Computed values

Crystal & System & Method & Remark & Result \\
\hline
O atom loss from gas-phase OsO2F⁻ to give OsOF⁻ & - & ωB97M-V//ωB97X-D3(BJ) & not checked against measurements & dissociation energy at 0 K 5.81 eV \\
gas-phase electron-impact dissociative ionization LaH2(NH2) + e⁻ → NH2⁺ + LaH2 + 2e⁻ & - & B2GP-PLYP-D3(BJ)//ωB97X-D3(BJ) & not checked against measurements & thermodynamic threshold (T = 0 K) 15.23 eV \\
TiO2 (rutile, P4₂/mnm, clean (110) surface) & reaction Ti(OCH3)4* + 4 H* (on O) → Ti vacancy holding 4 H + Ti(OCH3)4(g) at a top Ti atom (originally bonded to 5 O), periodic surface cell, 1.15 nm² in area & RPBE//r2SCAN+rVV10 & not checked against measurements; a state may be metastable; sensitive to the slab's thickness & E_des of the etch product 0.09 eV \\
NH2 on bare NiSi(010), Miller indices referred to the Pnma cell with b as the short axis & undissociated, 0.89 molecules/nm² & r2SCAN+rVV10 & the thin slab distorts; the surface is metastable, as it has a lower form & surface deformation energy 0.08 eV; energy cost of distorting the adsorbate from its free geometry to its adsorbed geometry 0.08 eV; interaction energy of the strained adsorbate and surface in the distortion/interaction analysis -3.75 eV; adsorption energy contribution from nonlocal vdW correlation -0.12 eV; adsorption-induced change in zero-point energy 0.16 eV; maximum adsorbate vibrational wavenumber (harmonic approximation) 3659 cm⁻¹ \\